Cs2PF6 (space group Fm-3m) was studied in DFT (PBEsol), where its min. optical phonon freq. at Γ (imag. as negative) equals 60.45 cm⁻¹.

C5H5N3Te (space group P-1) was studied in rVV10, where its min. optical phonon freq. at Γ (imag. as negative) equals 24.44 cm⁻¹.

Within SevenNet-l3i5 (machine-learned potential), Cs3NbO4 (space group I-42m) is found to have a min. optical phonon freq. at Γ (imag. as negative) of 15.29 cm⁻¹.

Within PET-OMat-S (machine-learned potential), Y2Cd3Si2 (space group C2/m) is found to have a min. optical phonon freq. at Γ (imag. as negative) of 65.60 cm⁻¹.

Within MACE-MPA-0 (machine-learned potential), Ga4B3P7 (space group R3) is found to have a min. optical phonon freq. at Γ (imag. as negative) of 103.5 cm⁻¹.

CsLaS2 (space group P63/mmc) was studied in DFT (r2SCAN), where its min. optical phonon freq. at Γ (imag. as negative) equals 36.01 cm⁻¹.

C18H10Br2N2O4 (space group P21/c) (at p = 1 GPa) was studied in rVV10 (remark: doubtful: the cell's symmetry or starting geometry may have kept it from a lower structure), where its min. optical phonon freq. at Γ (imag. as negative) equals 27.53 cm⁻¹.

V5W4 (space group P-3m1) was studied in PET-OMat-S (machine-learned potential), where its min. optical phonon freq. at Γ (imag. as negative) equals 102.1 cm⁻¹.

Within PET-OMat-S (machine-learned potential), Fe8MnNi (space group P3m1) is found to have a min. optical phonon freq. at Γ (imag. as negative) of 56.12 cm⁻¹.

Within PET-OMat-S (machine-learned potential), Rh6Cu3AlIn2 (space group C2/m) is found to have a min. optical phonon freq. at Γ (imag. as negative) of 53.48 cm⁻¹.

Within PET-OMAD-S (machine-learned potential), Ca5Pb4Al (space group P4/mmm) is found to have a min. optical phonon freq. at Γ (imag. as negative) of 29.04 cm⁻¹.

Al5As4Bi (space group I-4) was studied in PET-OMAD-S (machine-learned potential), where its min. optical phonon freq. at Γ (imag. as negative) equals 71.79 cm⁻¹.

Within SevenNet-l3i5 (machine-learned potential), Ti5FeZn4 (space group P4/mmm) (remark: doubtful: it relaxed to a cell whose proportions differ from the given one's by over 8%) is found to have a min. optical phonon freq. at Γ (imag. as negative) of -65.84 cm⁻¹.

Within PET-OMat-S+D3(BJ) (machine-learned potential), ordered AlSe0.5S0.5 (space group Cm) is found to have a min. optical phonon freq. at Γ (imag. as negative) of 134.8 cm⁻¹.

C10H8ClN3 (space group P-1) was studied in SevenNet-l3i5+D3(BJ) (machine-learned potential), where its min. optical phonon freq. at Γ (imag. as negative) equals 29.14 cm⁻¹.

ordered Mg0.25Cd0.25Hg0.5Se (space group Pmm2) was studied in PET-OMAD-S (machine-learned potential), where its min. optical phonon freq. at Γ (imag. as negative) equals 22.54 cm⁻¹.

PtNi2Si6 (space group I4/mmm) was studied in MACE-MPA-0 (machine-learned potential), where its min. optical phonon freq. at Γ (imag. as negative) equals 43.85 cm⁻¹.

TiV2TaSi4 (space group Pmm2) was studied in PET-OMAD-S (machine-learned potential) (remark: doubtful: it relaxed to a cell whose proportions differ from the given one's by over 8%), where its min. optical phonon freq. at Γ (imag. as negative) equals 122.5 cm⁻¹.

Within GFN1-xTB (tight binding), Ga6NP4As (space group P3m1) is found to have a min. optical phonon freq. at Γ (imag. as negative) of 39.65 cm⁻¹.

NaAgRuCl6 (space group P312) was studied in MACE-MPA-0 (machine-learned potential), where its min. optical phonon freq. at Γ (imag. as negative) equals 30.46 cm⁻¹.

Within MACE-MPA-0 (machine-learned potential), CsCaSbCl6 (space group P312) is found to have a min. optical phonon freq. at Γ (imag. as negative) of 39.57 cm⁻¹.

Within PET-MAD-S 1.6 (machine-learned potential), TiRh3B (space group Pm-3m) is found to have a min. optical phonon freq. at Γ (imag. as negative) of 82.92 cm⁻¹.

ordered Ga0.75Al0.25Sb0.25As0.75 (space group P3m1) was studied in PET-OMat-S (machine-learned potential), where its min. optical phonon freq. at Γ (imag. as negative) equals 37.72 cm⁻¹.

hexagonal VB2 (-2.4% isotropic strain within the (0001) plane) was studied in PET-OMat-S (machine-learned potential), where its min. optical phonon freq. at Γ (imag. as negative) equals 476.0 cm⁻¹.

CoAg2AuIn2 (space group P-4m2) was studied in MACE-MPA-0 (machine-learned potential), where its min. optical phonon freq. at Γ (imag. as negative) equals 42.76 cm⁻¹.

Within DFT (PBEsol), PdSiS (space group Pca21) is found to have a min. optical phonon freq. at Γ (imag. as negative) of 129.2 cm⁻¹.

Within DFT (PBEsol), Na2GeN2 (space group C2/m) is found to have a min. optical phonon freq. at Γ (imag. as negative) of 96.35 cm⁻¹.

Fr3RbNa2BiAs (space group P3m1) was studied in PET-MAD-S 1.6 (machine-learned potential), where its min. optical phonon freq. at Γ (imag. as negative) equals 24.43 cm⁻¹.

Within rev-vdW-DF2, AlInSe3 (space group R3m) is found to have a min. optical phonon freq. at Γ (imag. as negative) of 30.10 cm⁻¹.

NaSnF2Br (space group P21/m) was studied in PET-MAD-S 1.6 (machine-learned potential), where its min. optical phonon freq. at Γ (imag. as negative) equals 32.80 cm⁻¹.

Within PET-MAD-S 1.6 (machine-learned potential), TaNb3AsP3 (space group Cm) is found to have a min. optical phonon freq. at Γ (imag. as negative) of 133.2 cm⁻¹.

BaCaSbH (space group P63mc) was studied in MACE-MPA-0 (machine-learned potential), where its min. optical phonon freq. at Γ (imag. as negative) equals 43.49 cm⁻¹.